Calculated properties

Measurements on Mn2Sb (Cu2Sb (C38) type, P4/nmm) find a saturation moment per atom of 0.624 μB (extrapolated to 0 K, magnetization). Calculations on Mn₂Sb [P4/nmm] (AFM, alternating (110) planes) with DFT (PBEsol) yield a net magnetic moment μ of 0.48 μB per atom. With DFT (PBEsol), we obtain for a two-dimensional (2D) nanosheet of PtSe₂ an EA of 4.36 eV. With rVV10, we obtain for CaGeMoO₆ [P312] an electron effective mass of 0.75 mₑ. With DFT (PBE), we obtain for Hf₃V₂N₅ [R-3m] (under uniaxial strain of +3% in the [0001] direction) an a of 3.109 Å, a lattice parameter c of 38.21 Å, a volumetric mass density of 11.01 g/cc, a mean nearest-neighbour distance of 2.184 Å, a minimum first-shell coordination distance d_min of V of 2.072 Å and a maximum first-shell V–neighbour separation r_max of 2.208 Å. With DFT (PBEsol), we obtain for full-Heusler MnCo₂Sb (remark: doubtful) a mean density of states in a window of roughly ±0.2 eV centred on E_F of 0.553 states/eV per atom and a spin polarization P close to the Fermi level of -18.25 %. With DFT (PBEsol), we obtain for Ag₂CuAl [P3m1] a mean atomic volume of 15.0 Å³ per atom. With DFT (PBEsol), we obtain for SnPbZrRuO₆ [Imm2] an E_form of -1.79 eV atom⁻¹. With EAM (force field), we obtain for Ta3Mo5 [Pmmm] (remark: without LO-TO splitting) an ω_max(Γ) of 249 cm^-1. Calculations on SiSn [R3m] with DFT (PBE) yield an a of 4.269 Å, a lattice parameter c of 42.38 Å, a volumetric mass density of 4.374 g/cc and a mean nearest-neighbour distance of 2.564 Å. With DFT-LDA, we obtain for CuSbBr4 [P2/m] (remark: doubtful) an ε_s of 32.3. Calculations on Pb₂TiNbO₆ [P4/mmm] with DFT (PBE) yield an E_form of -2.18 eV atom⁻¹. Calculations on Sn2SrCaTi4O12 [I4/mmm] with DFT-LDA yield a hole effective mass (harmonic mean over directions) of 0.893 mₑ. With MS2, we obtain for ScInAlN₃ [P3m1] (remark: doubtful: it includes the strain energy of another functional's geometry) an E_form of -0.95 eV atom⁻¹. Calculations on Co₃PO₄F₃ [R3] with PBE+U yield a largest on-site spin moment of 2.740 μB. With DFT (PBE), we obtain for ScAlN₂ [P4/mmm] a lowest optical phonon frequency at Γ (imaginary shown as negative) of 142.0 cm^-1. Calculations on TiTaC₂ [Imma] with DFT (PBEsol) yield a volumetric mass density of 10.01 g/cc, a mean nearest-neighbour distance of 2.182 Å, an a of 6.192 Å, a b of 8.765 Å and a lattice parameter c of 6.184 Å.